hydroxylated α-cristobalite SiO2(101) with 4.9 single silanols per nm², reaction O-SiMe3* + SiH2Cl2 → O-SiH2Cl* + SiMe3Cl (inhibitor's displacement; following O-H* + SiMe3(NMe2) → O-SiMe3* + HNMe2; the grafted Si is bonded to one O of the surface), 1.63 nm² surface cell / transition-state theory on rev-vdW-DF2//r2SCAN+rVV10 (remark: not checked against measurements) / log10 of the number of barrier crossings per second per free site from the gas at 1 Torr, 100 °C: -25.4 / log10 of the number of barrier crossings per second per free site from the gas at 1 Torr, 200 °C: -20.2 / log10 of the number of barrier crossings per second per free site from the gas at 1 Torr, 300 °C: -16.7 / log10 of the number of barrier crossings per second per free site from the gas at 1 Torr, 400 °C: -14.3 / common logarithm of the rate constant in s⁻¹ for the adsorbed reactant to cross the barrier at 100 °C: -18.6 / common logarithm of the rate constant in s⁻¹ for the adsorbed reactant to cross the barrier at 200 °C: -12.5
amorphous InGaZnO4 with one O atom replaced by N, where the host O had one 1.91 Å bond to Zn and three bonds to In of 2.16, 2.16 and 2.29 Å / HSE06 (relaxed in HSE06) (remark: a learned potential made the glass; not checked against measurements, and a related check on crystals missed; one site in one model) / donor ionization energy (+1/0): 1.36 eV / charge-state transition level (0/-1) under the CBM: 1.02 eV / charge-state transition level (+1/-1) referenced to the VBM: 1.33 eV / charge-state transition level (+1/0) referenced to the VBM: 1.17 eV / acceptor ionization energy (0/-1): 1.50 eV